DFT results

[r2SCAN] InGaSb2N4 [Pm]: mean Sb-site bond distance (CN = 4) = 2.218 Å
[PBE] In3AlSb3As [Pm]: mean Sb-site bond distance (CN = 4) = 2.818 Å
[PBE] monoclinic InAlGaSb3 [Cm]: mean Sb-site bond distance (CN = 4) = 2.755 Å
[PBEsol] monoclinic In2GaSb3 [Cm]: mean Sb-site bond distance (CN = 4) = 2.767 Å
[LDA] monoclinic SbGa2AlN4 [Pm]: mean Sb-site bond distance (CN = 4) = 2.231 Å
[rev-vdW-DF2] monoclinic MnSbTe3 [C2/m]: mean Sb-site bond distance (CN = 4) = 2.997 Å
[PBEsol] Ga4Al2P3Sb3 [Pm]: mean Sb-site bond distance (CN = 4) = 2.601 Å
[PBE] monoclinic ordered In0.75Ga0.25Sb [Pm]: mean Sb-site bond distance (CN = 4) = 2.830 Å
[PBEsol] monoclinic Sb2AlP3 [Cm]: mean Sb-site bond distance (CN = 4) = 2.698 Å
[PBEsol] monoclinic ordered SbP0.5As1.5Ga [Pm]: mean Sb-site bond distance (CN = 4) = 2.883 Å
[PBEsol] monoclinic ordered Al0.25In0.75Sb0.5As0.5 [Pm]: mean Sb-site bond distance (CN = 4) = 2.756 Å
[PBE] Ga3InSb4 [Cm]: mean Sb-site bond distance (CN = 4) = 2.738 Å
[PBEsol] monoclinic In4GaAlSb6 [Cm]: mean Sb-site bond distance (CN = 4) = 2.770 Å
[PBEsol] monoclinic GaAl2Sb2As [Cm]: mean Sb-site bond distance (CN = 4) = 2.636 Å
[LDA] monoclinic ordered Ga0.5Al0.5Sb [Cm]: mean Sb-site bond distance (CN = 4) = 2.631 Å
[PBE] monoclinic Sb4Ga3BN8 [Pm]: mean Sb-site bond distance (CN = 4) = 2.279 Å